DFT results

When PtS<sub>6</sub>Cl<sub>2</sub> (P2<sub>1</sub>/c) is calculated with vdW-DF3-opt2, the formation energy from the elements is -0.20 eV/atom.